First-principles data

[r2SCAN+rVV10] amorphous SiO2 with 4.1 OH per nm², C atom (in C2F3O2; bonded to 2 O and C) of the adsorbed product of the step OH* + CF3COOH → O2CCF3* + H2O, coverage 0.69 per nm² (remark: one small patch, and a learned potential made the glass; the surface is metastable, as it has a lower form; the product may have lower forms): shortest bond length C-O = 1.20 Å, longest bond length C-O = 1.32 Å, bond length C-C = 1.55 Å, height above the adsorbate-free surface's top heavy atom = -0.1 Å